Calculated properties

crystal, space group, functional, remark, result
Ca17PbGa18Se18S27, P3m1, HSE06 hybrid DFT, -, computed energy gap including spin-orbit interaction 1.41 eV
In31GaSe32S16, Cm, HSEsol, -, computed energy gap including spin-orbit interaction 2.24 eV; mass per unit volume 4.23 g/cc; E_hull (compound itself excluded from the hull) 53 meV atom⁻¹
Sr3CaGa8(SeO3)16, P1, HSE06 hybrid DFT, -, computed energy gap including spin-orbit interaction 5.80 eV; mass per unit volume 4.58 g/cc; E_hull (compound itself excluded from the hull) 1 meV atom⁻¹
PbBe15Te8S8, C2, r2SCANh, -, computed energy gap including spin-orbit interaction 1.87 eV; mass per unit volume 4.41 g/cc; E_hull (compound itself excluded from the hull) 154 meV atom⁻¹
Zn15SnSi16As16P16, C2, r2SCANh, -, computed energy gap including spin-orbit interaction 0.63 eV; mass per unit volume 4.14 g/cc; E_hull (compound itself excluded from the hull) 39 meV atom⁻¹
LiCu15Mo8O32, C2, r2SCANh, -, computed energy gap including spin-orbit interaction 2.26 eV; mass per unit volume 4.52 g/cc; E_hull (compound itself excluded from the hull) 62 meV atom⁻¹
InGa7Nb8O32, Cm, r2SCANh, -, computed energy gap including spin-orbit interaction 4.84 eV; mass per unit volume 5.12 g/cc; E_hull (compound itself excluded from the hull) 12 meV atom⁻¹
Sc15Ta16O60(AsO4), C2, HSE06 hybrid DFT, -, computed energy gap including spin-orbit interaction 4.25 eV
SrPt7(SO4)8, P-1, HSE06 hybrid DFT, -, computed energy gap including spin-orbit interaction 3.50 eV; mass per unit volume 4.97 g/cc; E_hull (compound itself excluded from the hull) 39 meV atom⁻¹
MgBe8Cd7Si16As32, I-4, r2SCANh, -, computed energy gap including spin-orbit interaction 1.85 eV; mass per unit volume 4.56 g/cc; E_hull (compound itself excluded from the hull) 44 meV atom⁻¹
Mg7Zn24SnO32, P1, r2SCANh, -, computed energy gap including spin-orbit interaction 1.81 eV; mass per unit volume 5.17 g/cc; E_hull (compound itself excluded from the hull) 51 meV atom⁻¹
BaSr11V24O72, Pm, HSE06 hybrid DFT, -, computed energy gap including spin-orbit interaction 4.32 eV
Mg16OTe8S7, I-4, HSEsol, -, computed energy gap including spin-orbit interaction 2.63 eV; mass per unit volume 3.29 g/cc; E_hull (compound itself excluded from the hull) 91 meV atom⁻¹
SrMg8Cd7O16, P-1, r2SCANh, -, computed energy gap including spin-orbit interaction 3.02 eV; mass per unit volume 6.08 g/cc; E_hull (compound itself excluded from the hull) 81 meV atom⁻¹
Bi15Sc16AlO48, R3, r2SCANh, -, computed energy gap including spin-orbit interaction 3.75 eV; mass per unit volume 7.22 g/cc; E_hull (compound itself excluded from the hull) 66 meV atom⁻¹
Pb15Tm8MgSb8O48, P1, r2SCANh, 4f levels left out, computed energy gap including spin-orbit interaction 3.82 eV